formula & space group & case & functional & result \\
\hline
CdI2-type silicon disulfide & - & +0.75% uniaxial strain along [11-20] & optB88-vdW & lowest optical phonon at the zone centre (negative if imaginary) 230.0 cm⁻¹ \\
CaSr$_{2}$BaSe$_{3}$S & Pm, monoclinic & - & optB88-vdW & volume 30 Å³ per atom \\